Computed values

the gas-phase reaction As(iPr)3 → As(iPr)2 + iPr was studied in a collision-limit estimate on r2SCAN-D4//PBE0-D3(BJ) (remark: not checked against measurements), where its upper limit of log10 k∞ (k∞ in s⁻¹) at 200 °C equals -2.8, its upper limit of log10 k∞ (k∞ in s⁻¹) at 300 °C equals 1.2 and its upper limit of log10 k∞ (k∞ in s⁻¹) at 400 °C equals 4.1.
the gas-phase reaction Hf(MeCp)(NEtMe)3 → Hf(MeCp)(NEtMe)2 + NEtMe was studied in a collision-limit estimate on ωB97M-V//PBE0-D3(BJ) (remark: not checked against measurements), where its upper limit of log10 k∞ (k∞ in s⁻¹) at 200 °C equals -20.6, its upper limit of log10 k∞ (k∞ in s⁻¹) at 300 °C equals -13.4 and its upper limit of log10 k∞ (k∞ in s⁻¹) at 400 °C equals -8.3.
the gas-phase reaction Mn(Me-amd)2 → Mn(Me-amd) + Me-amd (Me-amd: N,N'-dimethylacetamidinato) was studied in a collision-limit estimate on ωB97M-V//PBE0-D3(BJ) (remark: not checked against measurements), where its upper limit of log10 k∞ (k∞ in s⁻¹) at 200 °C equals -23.0, its upper limit of log10 k∞ (k∞ in s⁻¹) at 300 °C equals -15.5 and its upper limit of log10 k∞ (k∞ in s⁻¹) at 400 °C equals -10.3.
Within a collision-limit estimate on r2SCAN-D4//PBE0-D3(BJ), the gas-phase reaction Bi(SiH3)Cl2 → BiCl2 + SiH3 (remark: not checked against measurements) is found to have an upper limit of log10 k∞ (k∞ in s⁻¹) at 200 °C of -2.4, an upper limit of log10 k∞ (k∞ in s⁻¹) at 300 °C of 1.1 and an upper limit of log10 k∞ (k∞ in s⁻¹) at 400 °C of 3.6.
the gas-phase reaction SnMe3(Me-amd) → SnMe3 + Me-amd (Me-amd: N,N'-dimethylacetamidinato) was studied in a collision-limit estimate on ωB97M(2)//PBE0-D3(BJ) (remark: not checked against measurements), where its upper limit of log10 k∞ (k∞ in s⁻¹) at 200 °C equals -15.1, its upper limit of log10 k∞ (k∞ in s⁻¹) at 300 °C equals -9.0 and its upper limit of log10 k∞ (k∞ in s⁻¹) at 400 °C equals -4.7.
Within a collision-limit estimate on ωB97M(2)//PBE0-D3(BJ), the gas-phase reaction B(NMe2)(OH)2 → B(OH)2 + NMe2 (remark: not checked against measurements) is found to have an upper limit of log10 k∞ (k∞ in s⁻¹) at 200 °C of -34.9, an upper limit of log10 k∞ (k∞ in s⁻¹) at 300 °C of -25.4 and an upper limit of log10 k∞ (k∞ in s⁻¹) at 400 °C of -18.8.
Within a collision-limit estimate on r2SCAN-D4//PBE0-D3(BJ), the gas-phase reaction GaMe3(OMe2) → GaMe3 + Me2O (remark: not checked against measurements) is found to have an upper limit of log10 k∞ (k∞ in s⁻¹) at 200 °C of 12.1 and an upper limit of log10 k∞ (k∞ in s⁻¹) at 300 °C of 13.0.
the gas-phase reaction In(NMe2)2(OiPr) → In(NMe2)(OiPr) + NMe2 was studied in a collision-limit estimate on PBE0-D3(BJ) (remark: not checked against measurements), where its upper limit of log10 k∞ (k∞ in s⁻¹) at 200 °C equals -2.5, its upper limit of log10 k∞ (k∞ in s⁻¹) at 300 °C equals 1.4 and its upper limit of log10 k∞ (k∞ in s⁻¹) at 400 °C equals 4.1.
Within a collision-limit estimate on PBE0-D3(BJ), the gas-phase reaction BH2(iPr) → BH2 + iPr (remark: not checked against measurements) is found to have an upper limit of log10 k∞ (k∞ in s⁻¹) at 200 °C of -24.9, an upper limit of log10 k∞ (k∞ in s⁻¹) at 300 °C of -17.3 and an upper limit of log10 k∞ (k∞ in s⁻¹) at 400 °C of -11.9.
the gas-phase reaction CoCl2(NH2Me) → CoCl2 + MeNH2 was studied in a collision-limit estimate on CCSD(T)//PBE0-D3(BJ) (remark: not checked against measurements; the program warned about an electronic state), where its upper limit of log10 k∞ (k∞ in s⁻¹) at 200 °C equals 3.0, its upper limit of log10 k∞ (k∞ in s⁻¹) at 300 °C equals 5.4 and its upper limit of log10 k∞ (k∞ in s⁻¹) at 400 °C equals 7.0.
the gas-phase reaction CBr2 → CBr + Br was studied in a collision-limit estimate on PBE0-D3(BJ) (remark: not checked against measurements), where its upper limit of log10 k∞ (k∞ in s⁻¹) at 200 °C equals -13.3, its upper limit of log10 k∞ (k∞ in s⁻¹) at 300 °C equals -8.2 and its upper limit of log10 k∞ (k∞ in s⁻¹) at 400 °C equals -4.6.
Within a collision-limit estimate on CCSD(T)//PBE0-D3(BJ), the gas-phase reaction Ti(NMe2)3(SH) → Ti(NMe2)3 + SH (remark: not checked against measurements) is found to have an upper limit of log10 k∞ (k∞ in s⁻¹) at 200 °C of -23.2, an upper limit of log10 k∞ (k∞ in s⁻¹) at 300 °C of -16.2 and an upper limit of log10 k∞ (k∞ in s⁻¹) at 400 °C of -11.2.